Simulation summary

- Ta<sub>6</sub>WC<sub>7</sub> (C2/m, No. 12), neutral W vacancy (VW), 56-atom supercell, elemental reference states: r2SCAN+SOC (remark: doubtful: it includes the strain energy of another functional's geometry) E<sub>f</sub> 0.94 eV
- PtNi<sub>3</sub>Al<sub>4</sub> (I4/mmm, No. 139), neutral Al antisite on the Pt site (AlPt), 32-atom supercell, elemental reference states: DFT (r2SCAN) E<sub>f</sub> 2.48 eV
- Al4NAs3 (C2), neutral Al interstitial, 48-atom cell, from the pure elements: DFT (r2SCAN) (remark: doubtful: it includes the strain energy of another functional's geometry) E<sub>f</sub> 0.30 eV
- Ta<sub>2</sub>W<sub>3</sub>S<sub>9</sub>Se (R3m, No. 160), neutral W vacancy (VW) (site 2 of 3), 45-atom supercell, elemental reference states: MACE-MPA-0 (machine-learned potential) (remark: doubtful: it includes the strain energy of another functional's geometry) E<sub>f</sub> 4.77 eV